DFT results

Within r2SCAN on r2SCAN+rVV10 geometries, a surface Ga atom (bonded to H and 3 N; 0.1 Å above the adsorbate-free surface's top heavy atom) beside reacted GeH4 (split into GeH3 (on N) and H (on Ga)) on clean GaN(10-10) slab (1.01 nm⁻² coverage) (remark: other products may be lower) is found to have a Bader charge of Ga (ground state) of 1.46 e and a Bader charge of Ga (with the core hole, counting its charge) of 1.78 e.
Au at an interstitial site (Au_i) in GaAs (net charge +1 e) was studied in r²SCAN, where its Bader charge of Ga (mean over 3 atoms 3.7 Å from the defect's centre) equals 0.67 e and its Bader charge of As (one atom 4.7 Å from the defect's centre) equals -0.63 e.
Within r2SCAN on r2SCAN+rVV10 geometries, a surface Ga atom (bonded to 5 O, and to F of the adsorbate; 1.6 Å below the adsorbate-free surface's top heavy atom) beside reacted NF3 (split into NO (with O from the slab, with no bond to the surface) and 3 × F (on Ga)) on beta-Ga2O3 (010) (clean surface) (0.73 nm⁻² coverage) (remark: the surface is metastable, as it has a lower form; other products may be lower) is found to have a Bader charge of Ga (ground state) of 2.00 e and a Bader charge of Ga (with the core hole, counting its charge) of 2.39 e.
Within r²SCAN, Ga at the Si position next to Ti at the Si position (Ga_Si–Ti_Si) in 4H-SiC (4H polytype, charge -1, on the Si site with 4 C at 1.89 to 1.90 Å and the Si site with 4 C at 1.88 to 1.89 Å, atom: Ga with 4 C at 2.00 to 2.01 Å, part of the defect) is found to have a Bader charge of Ga (ground state) of 1.24 e.